{"compound": "C6H6CdINO3", "space_group": "P-1", "method": "r2SCAN+rVV10", "principal component of the electric field gradient at the nitrogen site [×10²¹ V/m²]": -6.83, "η of the EFG at N": 0.18, "N quadrupolar coupling magnitude [MHz]": 3.38, "highest N NQR frequency [MHz]": 2.68, "principal component of the electric field gradient at the cadmium site [×10²¹ V/m²]": -4.72, "η of the EFG at Cd": 0.66}
{"compound": "Nb2PtSe4S2", "space_group": "C2/m", "method": "r2SCAN+rVV10", "occupied S 3p band center relative to the Fermi level [eV]": -3.72}
{"compound": "PdIn6Bi2", "space_group": "P-62m", "method": "r2SCAN+rVV10", "lightness (L*)": 91, "a* (CIELAB colour)": -2, "yellowness (b*)": 1, "chroma in the CIE L*a*b* colour space": 2}
{"compound": "SrCu3O4", "space_group": "Cmmm", "method": "r2SCAN meta-GGA", "second-order elastic constant C44 [GPa]": 16.8, "second-order elastic constant C55 [GPa]": 20.6, "second-order elastic constant C66 [GPa]": 72.2}
{"compound": "AlSnIrO6", "space_group": "P-31c", "method": "r2SCAN shifted to the HSE06 gap", "static refractive index n(0)": 4.11, "electronic part of the relative permittivity (εel)": 16.9, "Δn(λ → ∞)": 1.849, "birefringence value (Δn) at λ = 589 nm": 0.639, "lowest photon energy with direct absorption coefficient α_dir ≥ 1 μm⁻¹ [eV]": 1.00, "theoretical absorption onset energy minus bandgap [eV]": 0.01}
{"compound": "NbCu2", "space_group": "P6/mmm", "method": "r2SCAN meta-GGA", "interband contribution to ε2 at 0.5 eV": 12, "interband contribution to ε2 at 0.75 eV": 19, "interband contribution to ε2 at 1 eV": 28, "interband contribution to ε2 at 1.25 eV": 37, "interband contribution to ε2 at 1.5 eV": 45, "interband contribution to ε2 at 2 eV": 39}
{"compound": "CsPdI2Br6", "space_group": "C2", "method": "r2SCAN+rVV10", "E_form [eV/atom]": -0.53}
{"compound": "AgMgPO4", "space_group": "I-4", "method": "r2SCAN shifted to the HSE06 gap", "lowest photon energy with direct absorption coefficient α_dir ≥ 1 μm⁻¹ [eV]": 4.98, "theoretical absorption onset energy minus bandgap [eV]": 0.83, "lowest photon energy with direct absorption coefficient α_dir ≥ 10 μm⁻¹ [eV]": 7.45, "coefficient of direct absorption for 589 nm light [per μm]": 0.00, "maximum theoretical PV efficiency for a 0.5-micrometer-thick absorber (direct absorption only) [%]": 0.0}
{"compound": "Co2Fe3P6TeO24", "space_group": "P1", "method": "r2SCAN+U", "shear modulus [GPa]": 51.7, "elastic modulus (E) [GPa]": 135, "lateral contraction ratio ν": 0.31, "density ρ [g/cm^3]": 3.70, "bulk modulus B [GPa]": 114, "universal elastic anisotropy index": 0.19}
{"compound": "ordered CaZn2In1.5Ga0.5", "space_group": "P-4m2", "method": "r2SCAN meta-GGA", "ε′(633 nm)": -2.4, "imaginary part of the relative permittivity at 633 nm": 23}
{"compound": "Sr7CaCo3Fe5O24", "space_group": "Cm", "method": "r2SCAN+U", "PDOS(EF) of strontium 4d orbitals per eV per atom of Sr": 0.002, "PDOS(EF) of calcium 3d orbitals per eV per atom of Ca": 0.002, "PDOS(EF) of cobalt 3d orbitals per eV per atom of Co": 0.13, "PDOS(EF) of iron 3d orbitals per eV per atom of Fe": 0.10, "PDOS(EF) of oxygen 2p orbitals per eV per atom of O": 0.14}
{"compound": "RbLaHg2Br8", "space_group": "P-1", "method": "r2SCAN+rVV10", "average QTAIM charge of Rb [e]": 0.87, "average QTAIM charge of La [e]": 2.02, "average QTAIM charge of Hg [e]": 0.72, "average QTAIM charge of Br [e]": -0.54}
{"compound": "Lu3BiSn4O14", "space_group": "R-3m", "method": "r2SCAN shifted to the HSE06 gap", "lowest photon energy with direct absorption coefficient α_dir ≥ 1 μm⁻¹ [eV]": 5.27, "theoretical absorption onset energy minus bandgap [eV]": 0.86, "lowest photon energy with direct absorption coefficient α_dir ≥ 10 μm⁻¹ [eV]": 5.40, "coefficient of direct absorption for 589 nm light [per μm]": 0.00, "maximum theoretical PV efficiency for a 0.5-micrometer-thick absorber (direct absorption only) [%]": 0.0}
{"compound": "PtAu6Zn", "space_group": "I4/mmm", "method": "r2SCAN meta-GGA", "PDOS(EF) of platinum 5d orbitals per eV per atom of Pt": 0.32, "PDOS(EF) of gold 5d orbitals per eV per atom of Au": 0.10, "PDOS(EF) of zinc 3d orbitals per eV per atom of Zn": 0.007}
{"compound": "MnCuSb2", "space_group": "P-3m1", "method": "r2SCAN meta-GGA", "minimum manganese–copper bond distance d_min [angstrom]": 2.73, "minimum manganese–antimony bond distance d_min [angstrom]": 2.74}
{"compound": "Sc3Ru2Pt", "space_group": "P4/mmm", "method": "r2SCAN meta-GGA", "shear modulus [GPa]": 66.3, "elastic modulus (E) [GPa]": 174, "lateral contraction ratio ν": 0.31, "density ρ [g/cm^3]": 8.84, "bulk modulus B [GPa]": 154, "universal elastic anisotropy index": 0.20}